DFT results

Formula	Case	Theory	Remark	Result
hydroxylated (111) surface of bixbyite-type In2O3 with a bridging OH coverage of 3.4 nm⁻²	F atom (bonded to In of the surface; accepting 2 H bonds from O) of reacted HF (split into F (on In) and H (on O)), coverage 0.56 per nm²	r²SCAN+rVV10	other products may be lower	bond length between adsorbate F and surface In 2.06 Å; shortest H···acceptor distance among hydrogen bonds accepted from O 1.85 Å; height along the surface normal, measured from the adsorbate-free slab's topmost heavy atom 0.4 Å
loss of one H atom from adsorbed Mo(CH2CHCHCH2)2 to the Mo(110) surface, leaving Mo(CH2CHCHCH2)(CH2CHCCH2)* and H*	-	RPBE//rev-vdW-DF2	-	barrier height from the adsorbed reactant to the transition state 0.64 eV
an N dangling bond (backed by two Si) with Se in place of the N near the interface of Si3N4 on the polar faces of Al0.25Ga0.75N	3.3 Å into the amorphous Si3N4 from interface 1, the metal face, (0001), of Al0.25Ga0.75N against Si3N4	r²SCAN	one site in one model; shallow levels aren't counted; the carrier is trapped on other atoms nearby	energetically favoured charge state with EF at the top of the Al0.25Ga0.75N valence band 1 e; equilibrium charge state with EF at the conduction band edge of Al0.25Ga0.75N 0.00 e
C diffusion along the coincidence interface of Ru(0001) with two sheets of graphene	matched at 13:16 surface cells, rotated by 13.9°, graphene strained by -1% and -1%	r²SCAN+rVV10	the same calculation in r2SCAN missed its lab check; an idealized interface	interstitial C Em ∥ [2-1-10] 1.10 eV; interstitial C Em ∥ [01-10] 1.10 eV